Simulation summary

| crystal | space group | case | theory | result |
|---|---|---|---|---|
| Cu2Au4Ba3 | C2/m | point defect Fe_Cu, 1 out of 6 | PBEsol | substitutional energy 1.56 eV |
| strontium disulfide (SrS2) | C2/c | neutral point defect V_S, Sr-rich environment, 24 atoms per supercell | r2SCAN | E_f -1.58 eV |